monoclinic La3SbO3 (space group No. 12); HSE; calculated minimum direct energy gap: 1.41 eV; calculated SOC-corrected band gap: 1.24 eV; mass density: 6.31 g/cc; E_compound − E_competing phases: -10 meV/atom
tetragonal KInTe2 (space group No. 140); HSE; calculated minimum direct energy gap: 2.07 eV; calculated SOC-corrected band gap: 1.64 eV; mass density: 4.79 g/cc; E_compound − E_competing phases: -64 meV/atom
cubic pyrochlore calcium pyrotantalate; HSE; calculated minimum direct energy gap: 3.80 eV
Be2SnGeAs4 (space group I-4); HSE; calculated minimum direct energy gap: 1.61 eV; calculated SOC-corrected band gap: 1.18 eV